Simulation summary

Task: estimate the ωB97M-V//r2SCAN+rVV10 result for the reaction Zr* + 4 F* → Zr vacancy + ZrF4(g) at a top Zr atom (originally bonded to 6 F) on ZrF4 in the amorphous phase (in-plane supercell area: 1.39 nm2) (remark: not checked against measurements; one site of one small amorphous model).
Answer: desorption energy of the volatile etch product 2.97 eV

Task: estimate the PBE0-D3(BJ) on r2SCAN+rVV10 geometries result for the reaction Si-CH3 + H2O → Si-OH + CH4 of one molecule with one Si-CH3 bond in porous OSG (SiCOH) with CH3/Si = 2/3 (Si27C18O45H54 cell) (one representative site, d(Si–C) = 1.84 Å, attacked Si bound to 3 O + 1 C, leaving C to 3 H + 1 Si, ∠Si–C–X = 111°, 111°, 112°) (remark: not checked against measurements; the glass is a bond-switching model).
Answer: E(pre-reaction complex) − E(empty glass) − E(free molecule) -0.13 eV